Q: What does r²SCAN give for Fe3GaMg2 (space group R-3m, rhombohedral)?
A: The volume is 15 Å³/atom.

Task: estimate the GGA-PBEsol result for Hg5Se4Te (space group R3m, rhombohedral) (+3% biaxial strain in the (0001) plane).
Answer: volume 31 Å³/atom